First-principles data

WC predicts that titanium(III) nitride has an average DOS within approximately ±0.4 eV of the Fermi level of 0.412 states/eV per atom.
revTPSS predicts that Ge(Al) (site 6 of 6) in intermetallic TaNb₂MoAl₁₂ (space group Pmmm, #47) (8.33% Ge-doped) has an average DOS within approximately ±0.4 eV of the Fermi level of 0.398 states/eV per atom.
PBE predicts that Ca2Ag7 (space group Cmcm) has an average DOS within approximately ±0.4 eV of the Fermi level of 0.392 states/eV per atom.
SCAN predicts that Si₇C (space group P4̄3m, #215) has an average DOS within approximately ±0.4 eV of the Fermi level of 0.051 states/eV per atom.
PBEsol predicts that Pb(In) (next to 6 In and 6 Nb) in TiNbInC (titanium niobium indium carbide) (space group P6̄m2, #187) (1 of 8 replaced) has an average DOS within approximately ±0.4 eV of the Fermi level of 0.396 states/eV per atom.
MS2 gives Zr₃C₂ (zirconium carbide) (space group R3̄c, #167) an average DOS within approximately ±0.4 eV of the Fermi level of 0.563 states/eV per atom.
WC gives Au substituting for Hg in HgTl2C2 (space group P-3m1) (25% Au) an average DOS within approximately ±0.4 eV of the Fermi level of 0.527 states/eV per atom.
PBEsol predicts that CaBi2Pb (space group P4/mmm) has an average DOS within approximately ±0.4 eV of the Fermi level of 0.549 states/eV per atom.
PBE gives BaNi₂P₄ (barium nickel phosphide) (space group I4/mmm, #139) an average DOS within approximately ±0.4 eV of the Fermi level of 0.370 states/eV per atom.
PBEsol predicts that Se substituting for Sb in SrHfSb2 (space group R-3m) (1 in 14) has an average DOS within approximately ±0.4 eV of the Fermi level of 0.284 states/eV per atom.
vdW-DF gives N substituting for C in Si5C (space group P3m1) (1 in 4) an average DOS within approximately ±0.4 eV of the Fermi level of 0.141 states/eV per atom.
BLYP predicts that As(N) (next to 4 Hf and 2 Ti) in HfTiN₂ (hafnium titanium nitride) (space group P4/mmm, #123) (5% As-doped) has an average DOS within approximately ±0.4 eV of the Fermi level of 0.426 states/eV per atom.